Simulation summary

- ZnAl₂GeN₄ [I4̄2m]: r²SCAN magnetic moment 0.00 Bohr magnetons per atom
- VCo₄Be₃ [R3̄m]: r²SCAN (remark: the magnetic order is undecided) magnetic moment 0.00 Bohr magnetons per atom